According to RPBE, the (201) surface of La2MgCu2 (space group P4/mbm) has a barrier to splitting adsorbed NH3 in RPBE of 1.02 eV, a barrier to splitting gaseous NH3 in RPBE of 0.47 eV, an energy of NH3's fragments side by side in RPBE of -1.15 eV, a transition-state energy for splitting NH3 in RPBE of 0.47 eV and an adsorption energy of whole NH3 in RPBE of -0.56 eV.